Relaxed structures from a DFT study of Ni(CH2CHCH2)Cp adsorbed on Ni/Si-terminated NiSi(111) precovered with 2.6 N(CH3)2 per nm²

They can include metastable forms and reference structures, such as a clean host or a free molecule. Learned potentials proposed many of the starting structures, and made any amorphous part.

A slab (C14H28N3Ni43Si48), relaxed in rev-vdW-DF2 with the first 51 atoms held:
136
Lattice="12.2077 0 0 -3.6401 9.4845 0 0 0 30" pbc="T T F"
Si 10.925 0.632 6
Si 5.643 3.794 6
Si 0.36 6.955 6
Ni 10.224 2.833 6.214
Ni 4.942 5.995 6.214
Ni -0.341 9.156 6.214
Si 5.426 0.475 6.349
Si 0.144 3.637 6.349
Si 7.069 6.798 6.349
Si 1.746 1.488 6.425
Si 8.671 4.65 6.425
Si 3.389 7.811 6.425
Ni 3.874 2.291 6.56
Ni -1.409 5.453 6.56
Ni 5.516 8.614 6.56
Si 8.455 1.331 6.774
Si 3.172 4.492 6.774
Si -2.11 7.654 6.774
Ni 6.365 2.25 7.511
Ni 1.083 5.412 7.511
Ni 8.008 8.573 7.511
Ni -0.119 1.743 7.78
Ni 6.806 4.905 7.78
Ni 1.523 8.066 7.78
Si 9.998 2.662 8.517
Si 4.716 5.824 8.517
Si -0.567 8.985 8.517
Ni 2.372 1.702 8.731
Ni 9.297 4.863 8.731
Ni 4.015 8.025 8.731
Si 6.102 0.357 8.942
Si 4.499 2.505 8.866
Si 0.82 3.518 8.942
Si -0.783 5.667 8.866
Si 7.745 6.68 8.942
Si 6.142 8.828 8.866
Ni 8.229 1.16 9.077
Ni 2.947 4.321 9.077
Ni -2.336 7.483 9.077
Si 0.603 0.2 9.291
Si 7.528 3.361 9.291
Si 2.246 6.522 9.291
Ni 10.721 1.119 10.028
Ni 5.438 4.28 10.028
Ni 0.156 7.441 10.028
Ni 4.236 0.612 10.296
Ni -1.046 3.773 10.296
Ni 5.879 6.934 10.296
Si 2.147 1.531 11.033
Si 9.072 4.692 11.033
Si 3.789 7.854 11.033
Ni 8.363 6.9 11.245
Ni 6.689 0.565 11.272
Ni 1.437 3.737 11.275
Si 8.855 1.343 11.42
Si 5.14 2.393 11.439
Si -0.118 5.547 11.433
Si -1.693 7.695 11.442
Ni 7.316 3.159 11.537
Si 3.595 4.525 11.458
Ni 2.043 6.31 11.537
Si 6.821 8.711 11.453
Ni 0.414 0.012 11.592
Si -0.319 2.219 11.754
Si 6.619 5.384 11.751
Si 1.294 8.528 11.788
Ni 9.772 3.134 12.589
Ni 4.472 6.275 12.734
Ni -0.833 9.478 12.687
Ni -2 5.739 12.832
Ni 4.917 8.926 12.82
Ni 3.297 2.665 12.896
Ni 5.792 2.518 13.59
Si 1.234 3.391 13.64
Ni 0.481 5.637 13.63
Si 8.192 6.608 13.627
Ni 7.415 8.85 13.636
Si 6.532 0.271 13.656
Si 2.521 6.552 13.828
Ni -0.553 1.878 13.907
Si 7.869 3.22 13.865
Ni 6.479 5.028 13.905
Si 0.918 0.183 14.032
Si 9.492 1.184 13.988
Si -1.06 7.41 13.983
Ni 1.059 8.253 13.985
Si 4.217 1.041 14.309
Si -1.137 4.12 14.294
Si 4.314 4.288 14.26
Si 5.844 7.324 14.298
Ni -1.51 8.746 15.702
H 1.874 1.938 15.863
N -1.503 3.958 15.994
N 4.116 4.442 16.001
H 8.728 4.715 15.972
H 3.528 7.649 16.017
N 5.638 7.551 16.015
H 2.028 4.725 16.075
C 3.927 1.247 16.198
H -1.362 6.212 16.188
H 6.2 4.255 16.326
C 2.456 1.198 16.423
H 4.332 2.244 16.43
H 7.714 7.465 16.413
H 0.462 3.395 16.511
C 9.381 4.073 16.583
H 1.059 7.282 16.63
C 4.389 7.995 16.606
H 8.895 3.081 16.693
H 4.336 9.104 16.662
H 4.465 0.482 16.778
C 2.887 4.628 16.75
C 5.274 4.451 16.889
C -1.18 7.035 16.887
C 6.781 7.811 16.879
C -0.503 3.591 16.989
H 6.895 8.895 17.084
C 0.199 7.299 17.301
C 1.826 0.459 17.408
H 2.708 3.78 17.441
H 5.38 5.426 17.393
H 2.928 5.547 17.365
H -0.808 2.669 17.52
H 0.755 0.596 17.582
H 9.464 4.528 17.584
H 4.288 7.602 17.635
H 5.172 3.672 17.672
H -0.378 4.401 17.731
H 6.655 7.292 17.848
C -1.958 7.036 18.122
H 9.181 6.843 18.188
H -1.247 9.44 18.19
C 0.22 7.493 18.669
C -1.115 7.313 19.178
H 1.097 7.731 19.271
H -1.406 7.402 20.224

A slab (C14H28N3Ni43Si48), relaxed in rev-vdW-DF2 with the first 51 atoms held:
136
Lattice="12.2077 0 0 -3.6401 9.4845 0 0 0 30" pbc="T T F"
Si 10.925 0.632 6
Si 5.643 3.794 6
Si 0.36 6.955 6
Ni 10.224 2.833 6.214
Ni 4.942 5.995 6.214
Ni -0.341 9.156 6.214
Si 5.426 0.475 6.349
Si 0.144 3.637 6.349
Si 7.069 6.798 6.349
Si 1.746 1.488 6.425
Si 8.671 4.65 6.425
Si 3.389 7.811 6.425
Ni 3.874 2.291 6.56
Ni -1.409 5.453 6.56
Ni 5.516 8.614 6.56
Si 8.455 1.331 6.774
Si 3.172 4.492 6.774
Si -2.11 7.654 6.774
Ni 6.365 2.25 7.511
Ni 1.083 5.412 7.511
Ni 8.008 8.573 7.511
Ni -0.119 1.743 7.78
Ni 6.806 4.905 7.78
Ni 1.523 8.066 7.78
Si 9.998 2.662 8.517
Si 4.716 5.824 8.517
Si -0.567 8.985 8.517
Ni 2.372 1.702 8.731
Ni 9.297 4.863 8.731
Ni 4.015 8.025 8.731
Si 6.102 0.357 8.942
Si 4.499 2.505 8.866
Si 0.82 3.518 8.942
Si -0.783 5.667 8.866
Si 7.745 6.68 8.942
Si 6.142 8.828 8.866
Ni 8.229 1.16 9.077
Ni 2.947 4.321 9.077
Ni -2.336 7.483 9.077
Si 0.603 0.2 9.291
Si 7.528 3.361 9.291
Si 2.246 6.522 9.291
Ni 10.721 1.119 10.028
Ni 5.438 4.28 10.028
Ni 0.156 7.441 10.028
Ni 4.236 0.612 10.296
Ni -1.046 3.773 10.296
Ni 5.879 6.934 10.296
Si 2.147 1.531 11.033
Si 9.072 4.692 11.033
Si 3.789 7.854 11.033
Ni 6.714 0.579 11.244
Ni 1.436 3.725 11.203
Si 8.851 1.372 11.389
Si 3.577 4.489 11.422
Si -0.105 5.55 11.422
Ni 8.339 6.9 11.372
Si -1.711 7.709 11.422
Si 6.825 8.723 11.398
Si 5.174 2.384 11.479
Ni 7.323 3.191 11.6
Ni 2.036 6.329 11.567
Ni 0.403 0.047 11.652
Si 1.327 8.547 11.744
Si -0.322 2.231 11.776
Si 6.598 5.382 11.789
Ni 9.765 3.132 12.64
Ni 4.487 6.286 12.571
Ni 2.83 0.006 12.698
Ni -1.984 5.735 12.783
Ni 4.95 8.89 12.784
Ni 3.28 2.568 12.877
Si 1.258 3.504 13.537
Si 6.58 0.242 13.614
Ni 0.458 5.687 13.625
Ni 7.38 8.673 13.588
Ni 5.792 2.477 13.675
Si 9.542 1.136 13.856
Si 2.582 6.336 13.928
Si 8.195 6.501 13.859
Si -1.019 7.495 13.898
Ni 1.183 8.142 13.894
Ni -0.504 1.823 13.972
Si 7.887 3.362 13.986
Si 4.176 4.344 13.974
Ni 6.308 5.034 13.965
Si -2.719 9.321 14.122
Si -1.081 4.118 14.286
Si 4.257 0.906 14.365
Si 5.695 7.271 14.353
N 0.437 0.91 15.583
H 1.997 2.346 15.742
Ni 8.116 5.037 15.681
H -1.914 6.576 15.86
H 8.935 0.105 16.032
N 5.11 7.488 15.989
H 7.526 8.92 16.047
N 4.073 0.813 16.101
C -1.314 4.469 16.165
H 0.171 8.196 16.194
H 8.284 2.061 16.317
H 6.186 3.736 16.281
C 1.273 1.823 16.375
H 4.289 2.884 16.446
C 10.004 5.652 16.379
H 3.669 8.991 16.444
H -0.293 4.684 16.537
H 4.897 5.44 16.457
C 4.756 8.78 16.542
C 11.778 0.194 16.552
H 10.501 3.589 16.701
H 3.46 6.441 16.828
C 4.57 6.422 16.818
H 0.622 2.563 16.869
C 0.372 9.054 16.852
C 4.368 1.93 16.985
C 6.987 3.775 17.02
H 11.115 0.916 17.058
C 7.944 2.685 17.14
H 1.808 1.263 17.157
H -3.442 9.18 17.315
H 5.382 1.853 17.413
C 9.069 5.742 17.392
H 1.327 8.856 17.378
H 8.597 6.706 17.611
H 5.014 8.824 17.616
H -0.426 9.099 17.62
H 3.651 1.954 17.828
H 4.918 6.547 17.858
H 8.994 4.978 18.165
C 6.724 4.213 18.375
C 8.293 2.546 18.473
H 6.018 4.986 18.667
H 9.015 1.837 18.88
C 7.52 3.483 19.239
H 7.561 3.598 20.322

A slab (C14H28N3Ni43Si48), relaxed in rev-vdW-DF2 with the first 51 atoms held:
136
Lattice="12.2077 0 0 -3.6401 9.4845 0 0 0 30" pbc="T T F"
Si 10.925 0.632 6
Si 5.643 3.794 6
Si 0.36 6.955 6
Ni 10.224 2.833 6.214
Ni 4.942 5.995 6.214
Ni -0.341 9.156 6.214
Si 5.426 0.475 6.349
Si 0.144 3.637 6.349
Si 7.069 6.798 6.349
Si 1.746 1.488 6.425
Si 8.671 4.65 6.425
Si 3.389 7.811 6.425
Ni 3.874 2.291 6.56
Ni -1.409 5.453 6.56
Ni 5.516 8.614 6.56
Si 8.455 1.331 6.774
Si 3.172 4.492 6.774
Si -2.11 7.654 6.774
Ni 6.365 2.25 7.511
Ni 1.083 5.412 7.511
Ni 8.008 8.573 7.511
Ni -0.119 1.743 7.78
Ni 6.806 4.905 7.78
Ni 1.523 8.066 7.78
Si 9.998 2.662 8.517
Si 4.716 5.824 8.517
Si -0.567 8.985 8.517
Ni 2.372 1.702 8.731
Ni 9.297 4.863 8.731
Ni 4.015 8.025 8.731
Si 6.102 0.357 8.942
Si 4.499 2.505 8.866
Si 0.82 3.518 8.942
Si -0.783 5.667 8.866
Si 7.745 6.68 8.942
Si 6.142 8.828 8.866
Ni 8.229 1.16 9.077
Ni 2.947 4.321 9.077
Ni -2.336 7.483 9.077
Si 0.603 0.2 9.291
Si 7.528 3.361 9.291
Si 2.246 6.522 9.291
Ni 10.721 1.119 10.028
Ni 5.438 4.28 10.028
Ni 0.156 7.441 10.028
Ni 4.236 0.612 10.296
Ni -1.046 3.773 10.296
Ni 5.879 6.934 10.296
Si 2.147 1.531 11.033
Si 9.072 4.692 11.033
Si 3.789 7.854 11.033
Ni 1.443 3.733 11.225
Ni 6.708 0.569 11.258
Si 8.857 1.334 11.415
Si 5.183 2.388 11.436
Si 3.586 4.517 11.421
Si -0.105 5.548 11.436
Ni 8.342 6.891 11.376
Si -1.705 7.713 11.446
Si 6.83 8.709 11.452
Ni 0.407 0.025 11.591
Ni 7.341 3.18 11.579
Ni 2.033 6.323 11.551
Si -0.287 2.219 11.721
Si 6.591 5.378 11.781
Si 1.299 8.543 11.774
Ni 9.793 3.11 12.57
Ni 4.47 6.303 12.645
Ni 2.816 0.011 12.696
Ni 3.295 2.578 12.825
Ni -1.983 5.727 12.797
Ni 4.939 8.91 12.815
Si 6.545 0.229 13.631
Ni 5.821 2.48 13.596
Si 1.285 3.443 13.608
Ni 0.444 5.678 13.649
Ni 7.394 8.746 13.679
Ni -0.428 1.742 13.849
Si 4.2 4.315 13.946
Ni 6.334 5.007 13.94
Si 2.535 6.441 13.869
Si 8.187 6.511 13.858
Si -1.072 7.531 13.925
Ni 1.116 8.21 13.949
Si 9.556 1.157 13.955
Si 7.936 3.28 13.967
Si -1.05 4.018 14.236
Si 4.211 1.004 14.319
Si 5.761 7.287 14.341
Si -2.768 9.254 14.493
Ni 8.092 4.907 15.622
H -1.885 6.355 15.904
N 4.112 1.268 16.04
H 2.463 2.583 16.022
H 6.161 3.331 16.038
C -1.346 4.229 16.124
N 5.415 7.362 16.051
N 0.994 0.049 16.218
H 3.759 6.054 16.203
H 11.529 1.335 16.274
H 5.786 0.041 16.42
C 10.003 5.425 16.384
H 7.205 8.394 16.43
H 8.325 1.807 16.544
H -0.333 4.376 16.548
C 3.346 2.35 16.634
H 10.422 3.329 16.581
H -0.971 8.291 16.576
H 3.955 3.271 16.743
C 4.188 6.937 16.701
H 3.422 7.736 16.713
C 6.902 3.553 16.812
C 0.13 0.979 16.932
C 6.242 8.189 16.916
C 5.053 0.651 16.969
C -1.75 8.837 17.127
H 5.755 9.159 17.144
C 7.847 2.515 17.222
H 0.685 1.86 17.299
C 9.043 5.485 17.374
H 5.603 1.416 17.538
H 3.006 2.069 17.646
H 8.583 6.445 17.625
H 4.399 6.662 17.749
H 0.896 9.472 17.686
H 2.387 0.064 17.804
H 11.878 0.485 17.808
H -2.307 8.119 17.757
H 6.426 7.668 17.875
C 6.443 4.168 18.049
H 8.924 4.683 18.1
H 5.692 4.953 18.11
C 7.982 2.558 18.595
C 7.099 3.576 19.108
H 8.637 1.928 19.197
H 6.987 3.838 20.161

A slab (C14H28N3Ni43Si48), relaxed in rev-vdW-DF2 with the first 51 atoms held:
136
Lattice="12.2077 0 0 -3.6401 9.4845 0 0 0 30" pbc="T T F"
Si 10.925 0.632 6
Si 5.643 3.794 6
Si 0.36 6.955 6
Ni 10.224 2.833 6.214
Ni 4.942 5.995 6.214
Ni -0.341 9.156 6.214
Si 5.426 0.475 6.349
Si 0.144 3.637 6.349
Si 7.069 6.798 6.349
Si 1.746 1.488 6.425
Si 8.671 4.65 6.425
Si 3.389 7.811 6.425
Ni 3.874 2.291 6.56
Ni -1.409 5.453 6.56
Ni 5.516 8.614 6.56
Si 8.455 1.331 6.774
Si 3.172 4.492 6.774
Si -2.11 7.654 6.774
Ni 6.365 2.25 7.511
Ni 1.083 5.412 7.511
Ni 8.008 8.573 7.511
Ni -0.119 1.743 7.78
Ni 6.806 4.905 7.78
Ni 1.523 8.066 7.78
Si 9.998 2.662 8.517
Si 4.716 5.824 8.517
Si -0.567 8.985 8.517
Ni 2.372 1.702 8.731
Ni 9.297 4.863 8.731
Ni 4.015 8.025 8.731
Si 6.102 0.357 8.942
Si 4.499 2.505 8.866
Si 0.82 3.518 8.942
Si -0.783 5.667 8.866
Si 7.745 6.68 8.942
Si 6.142 8.828 8.866
Ni 8.229 1.16 9.077
Ni 2.947 4.321 9.077
Ni -2.336 7.483 9.077
Si 0.603 0.2 9.291
Si 7.528 3.361 9.291
Si 2.246 6.522 9.291
Ni 10.721 1.119 10.028
Ni 5.438 4.28 10.028
Ni 0.156 7.441 10.028
Ni 4.236 0.612 10.296
Ni -1.046 3.773 10.296
Ni 5.879 6.934 10.296
Si 2.147 1.531 11.033
Si 9.072 4.692 11.033
Si 3.789 7.854 11.033
Ni 8.364 6.9 11.244
Ni 6.689 0.565 11.272
Ni 1.437 3.737 11.275
Si 8.855 1.343 11.421
Si 5.14 2.393 11.439
Si -0.117 5.547 11.433
Si -1.693 7.695 11.442
Ni 7.316 3.159 11.537
Si 3.595 4.526 11.458
Ni 2.044 6.31 11.537
Si 6.821 8.711 11.453
Ni 0.414 0.012 11.592
Si -0.319 2.22 11.754
Si 6.62 5.384 11.75
Si 1.294 8.528 11.789
Ni 9.773 3.134 12.589
Ni 4.473 6.276 12.735
Ni -0.833 9.478 12.686
Ni -1.999 5.739 12.832
Ni 4.917 8.926 12.821
Ni 3.297 2.666 12.895
Ni 5.792 2.519 13.589
Si 1.234 3.392 13.64
Ni 0.482 5.638 13.63
Si 8.193 6.608 13.626
Ni 7.416 8.852 13.636
Si 6.532 0.272 13.656
Si 2.522 6.555 13.827
Ni -0.552 1.878 13.907
Si 7.869 3.219 13.866
Ni 6.48 5.028 13.904
Si 0.919 0.182 14.033
Si 9.493 1.185 13.988
Si -1.06 7.411 13.982
Ni 1.058 8.255 13.986
Si 4.216 1.042 14.308
Si -1.136 4.121 14.294
Si 4.315 4.29 14.259
Si 5.847 7.323 14.298
Ni -1.508 8.746 15.704
H 1.871 1.938 15.86
N -1.503 3.964 15.994
N 4.114 4.444 15.999
H 8.731 4.726 15.969
N 5.647 7.549 16.016
H 3.539 7.672 16.018
H 2.026 4.723 16.071
C 3.925 1.252 16.197
H -1.365 6.216 16.198
H 6.198 4.26 16.326
C 2.454 1.2 16.422
H 4.327 2.251 16.426
H 7.724 7.439 16.413
H 0.459 3.39 16.512
C 9.381 4.085 16.583
H 1.063 7.286 16.598
C 4.404 8.004 16.61
H 8.891 3.095 16.698
C 2.885 4.631 16.747
H 4.364 9.114 16.673
H 4.465 0.489 16.778
C 5.271 4.453 16.889
C -1.17 7.038 16.894
C 6.795 7.796 16.879
C -0.506 3.589 16.989
H 6.921 8.878 17.085
C 0.215 7.307 17.283
C 1.825 0.461 17.408
H 2.707 3.786 17.441
H 5.375 5.427 17.395
H 2.924 5.553 17.357
H -0.816 2.669 17.519
H 0.754 0.596 17.582
H 9.466 4.545 17.582
H 4.298 7.606 17.636
H 5.17 3.672 17.67
H -0.378 4.398 17.733
H 6.663 7.278 17.848
C -1.926 7.043 18.142
H 9.214 6.85 18.228
H -1.246 9.445 18.191
C 0.259 7.51 18.649
C -1.065 7.329 19.182
H 1.146 7.754 19.234
H -1.339 7.423 20.233

A slab (C14H28N3Ni43Si48), relaxed in rev-vdW-DF2 with the first 51 atoms held:
136
Lattice="12.2077 0 0 -3.6401 9.4845 0 0 0 30" pbc="T T F"
Si 10.925 0.632 6
Si 5.643 3.794 6
Si 0.36 6.955 6
Ni 10.224 2.833 6.214
Ni 4.942 5.995 6.214
Ni -0.341 9.156 6.214
Si 5.426 0.475 6.349
Si 0.144 3.637 6.349
Si 7.069 6.798 6.349
Si 1.746 1.488 6.425
Si 8.671 4.65 6.425
Si 3.389 7.811 6.425
Ni 3.874 2.291 6.56
Ni -1.409 5.453 6.56
Ni 5.516 8.614 6.56
Si 8.455 1.331 6.774
Si 3.172 4.492 6.774
Si -2.11 7.654 6.774
Ni 6.365 2.25 7.511
Ni 1.083 5.412 7.511
Ni 8.008 8.573 7.511
Ni -0.119 1.743 7.78
Ni 6.806 4.905 7.78
Ni 1.523 8.066 7.78
Si 9.998 2.662 8.517
Si 4.716 5.824 8.517
Si -0.567 8.985 8.517
Ni 2.372 1.702 8.731
Ni 9.297 4.863 8.731
Ni 4.015 8.025 8.731
Si 6.102 0.357 8.942
Si 4.499 2.505 8.866
Si 0.82 3.518 8.942
Si -0.783 5.667 8.866
Si 7.745 6.68 8.942
Si 6.142 8.828 8.866
Ni 8.229 1.16 9.077
Ni 2.947 4.321 9.077
Ni -2.336 7.483 9.077
Si 0.603 0.2 9.291
Si 7.528 3.361 9.291
Si 2.246 6.522 9.291
Ni 10.721 1.119 10.028
Ni 5.438 4.28 10.028
Ni 0.156 7.441 10.028
Ni 4.236 0.612 10.296
Ni -1.046 3.773 10.296
Ni 5.879 6.934 10.296
Si 2.147 1.531 11.033
Si 9.072 4.692 11.033
Si 3.789 7.854 11.033
Ni 6.709 0.566 11.259
Ni 1.423 3.726 11.257
Ni 8.35 6.89 11.251
Si 8.861 1.353 11.433
Si 3.574 4.509 11.425
Si -1.709 7.677 11.421
Si 5.162 2.382 11.477
Si -0.12 5.544 11.465
Si 6.805 8.706 11.481
Ni 0.383 0.007 11.579
Ni 7.309 3.168 11.579
Ni 2.028 6.33 11.574
Si -0.322 2.216 11.767
Si 6.611 5.38 11.758
Si 1.327 8.54 11.762
Ni 9.767 3.146 12.603
Ni 4.493 6.302 12.579
Ni -0.794 9.462 12.593
Ni -2.013 5.776 12.841
Ni 3.271 2.613 12.855
Ni 4.915 8.937 12.857
Si 6.508 0.274 13.643
Si 1.223 3.43 13.638
Si 8.15 6.603 13.626
Ni 5.72 2.508 13.695
Ni 0.458 5.675 13.665
Ni 7.368 8.834 13.699
Si 0.927 0.056 13.945
Ni -0.511 1.857 13.94
Si 7.847 3.196 13.942
Ni 6.425 5.013 13.925
Si 2.578 6.368 13.94
Ni 1.138 8.178 13.934
Si 9.505 1.216 14.011
Si 4.228 4.383 13.988
Si -1.054 7.528 13.974
Si 4.122 0.961 14.33
Si -1.154 4.136 14.305
Si 5.759 7.276 14.314
N 3.728 0.998 16.027
H 2.959 2.964 16.035
N -1.478 4.236 16.025
H 9.253 5.743 15.958
N 5.371 7.284 16.005
H 4.28 9.089 15.972
H 6.537 5.567 16.422
H 0.902 8.571 16.418
H -0.126 2.694 16.527
C 10.046 5.374 16.624
C 3.071 2.1 16.705
C 4.556 8.287 16.668
H -1.467 6.216 16.834
C -0.525 3.628 16.949
C 5.834 6.254 16.919
C 0.236 9.316 16.883
H 6.235 2.013 17.028
H 8.833 2.778 16.956
H 2.062 1.806 17.055
H 3.622 7.842 17.065
H -0.739 8.824 17.078
H 0.327 4.305 17.171
H 4.988 5.644 17.298
H 5.105 8.738 17.514
H 3.659 2.422 17.588
H 9.58 5.065 17.575
C 6.989 1.813 17.788
C 8.345 2.215 17.751
H 6.34 6.715 17.79
H 4.31 0.126 17.855
H -1.028 3.391 17.901
C 6.791 1.09 19.024
C 8.987 1.716 18.951
H 10.033 1.86 19.212
H 7.828 5.527 19.16
H 5.849 0.667 19.367
Ni 7.413 3.036 19.425
H 5.468 4.661 19.434
C 8.041 0.973 19.698
C 8.111 4.828 19.953
C 5.867 4.01 20.217
H 9.144 4.911 20.299
H 8.216 0.471 20.646
H 5.12 3.438 20.773
C 7.116 4.311 20.828
H 7.355 3.981 21.843

A slab (C14H28N3Ni43Si48), relaxed in rev-vdW-DF2 with the first 51 atoms held:
136
Lattice="12.2077 0 0 -3.6401 9.4845 0 0 0 30" pbc="T T F"
Si 10.925 0.632 6
Si 5.643 3.794 6
Si 0.36 6.955 6
Ni 10.224 2.833 6.214
Ni 4.942 5.995 6.214
Ni -0.341 9.156 6.214
Si 5.426 0.475 6.349
Si 0.144 3.637 6.349
Si 7.069 6.798 6.349
Si 1.746 1.488 6.425
Si 8.671 4.65 6.425
Si 3.389 7.811 6.425
Ni 3.874 2.291 6.56
Ni -1.409 5.453 6.56
Ni 5.516 8.614 6.56
Si 8.455 1.331 6.774
Si 3.172 4.492 6.774
Si -2.11 7.654 6.774
Ni 6.365 2.25 7.511
Ni 1.083 5.412 7.511
Ni 8.008 8.573 7.511
Ni -0.119 1.743 7.78
Ni 6.806 4.905 7.78
Ni 1.523 8.066 7.78
Si 9.998 2.662 8.517
Si 4.716 5.824 8.517
Si -0.567 8.985 8.517
Ni 2.372 1.702 8.731
Ni 9.297 4.863 8.731
Ni 4.015 8.025 8.731
Si 6.102 0.357 8.942
Si 4.499 2.505 8.866
Si 0.82 3.518 8.942
Si -0.783 5.667 8.866
Si 7.745 6.68 8.942
Si 6.142 8.828 8.866
Ni 8.229 1.16 9.077
Ni 2.947 4.321 9.077
Ni -2.336 7.483 9.077
Si 0.603 0.2 9.291
Si 7.528 3.361 9.291
Si 2.246 6.522 9.291
Ni 10.721 1.119 10.028
Ni 5.438 4.28 10.028
Ni 0.156 7.441 10.028
Ni 4.236 0.612 10.296
Ni -1.046 3.773 10.296
Ni 5.879 6.934 10.296
Si 2.147 1.531 11.033
Si 9.072 4.692 11.033
Si 3.789 7.854 11.033
Ni 6.705 0.581 11.249
Ni 8.365 6.879 11.233
Ni 1.419 3.733 11.254
Si 8.866 1.365 11.44
Si 5.148 2.398 11.426
Si 3.573 4.517 11.425
Si -1.695 7.683 11.449
Ni 7.324 3.157 11.536
Si -0.141 5.549 11.462
Ni 2.015 6.317 11.53
Si 6.801 8.712 11.455
Ni -3.235 9.479 11.533
Si -0.33 2.212 11.769
Si 6.597 5.374 11.8
Si 1.325 8.537 11.759
Ni 4.457 6.28 12.62
Ni 9.726 3.133 12.706
Ni -0.815 9.455 12.691
Ni 3.278 2.671 12.836
Ni -1.98 5.826 12.898
Ni 4.919 8.98 12.863
Si 6.499 0.281 13.606
Ni 5.77 2.532 13.579
Si 1.228 3.431 13.622
Ni 0.485 5.69 13.649
Si 8.207 6.587 13.604
Ni 7.456 8.851 13.619
Si 0.927 0.314 13.82
Si 7.815 3.41 13.835
Si 2.543 6.542 13.803
Ni -0.585 1.92 13.932
Ni 1.097 8.243 13.93
Ni 6.355 5.106 14.003
Si 5.893 7.322 14.161
Si 9.516 1.013 14.306
Si 4.149 1.067 14.286
Si -1.108 4.182 14.314
Si 4.21 4.285 14.264
Si -1.043 7.439 14.3
H 3.983 7.071 15.92
H 8.664 7.727 15.943
H 7.112 0.617 16.002
N 9.213 0.848 16.032
H 6.159 2.656 16.035
N -1.31 4.106 16.049
N -1.435 7.54 16.016
H 2.556 1.309 16.145
C 3.662 1.268 16.123
H 8.92 4.846 16.077
H 0.722 3.667 16.414
H 11.281 0.866 16.45
H 0.609 7.446 16.539
H 3.927 0.307 16.596
Ni 4.235 4.345 16.584
H 1.745 5.701 16.572
C 7.959 0.562 16.699
C 9.606 4.254 16.7
C -2.711 7.79 16.656
C 3.884 6.372 16.75
C 10.326 0.646 16.946
C 5.542 2.875 16.907
H 9.129 3.274 16.898
C 4.246 2.341 17.005
C -0.23 3.758 16.958
C -0.382 7.454 17.015
C 2.68 5.671 17.12
H -2.738 8.802 17.111
H 4.33 9.034 17.147
H 6.716 9.078 17.299
H 7.769 1.282 17.518
H -0.417 2.8 17.473
H 9.317 7.059 17.468
H -0.488 6.539 17.627
H -0.113 4.534 17.738
H 9.731 4.779 17.665
C 4.892 6.077 17.711
H 5.913 6.451 17.701
H -0.423 8.312 17.714
H 10.226 1.291 17.841
H 6.093 3.172 17.804
H 3.795 2.338 18.005
C 2.958 4.945 18.299
C 4.322 5.179 18.653
H 2.273 4.276 18.816
H 4.847 4.712 19.484
